{"formula": "Ta₅TiFe₂", "sg": "P4̄m2", "xc": "AM05", "remark": "doubtful: it includes the strain energy of another functional's geometry", "ΔH_mix relative to Ta₃Fe (Pm3̄n) and Ti₃Fe (Pm3̄n) [meV/atom]": -7.344}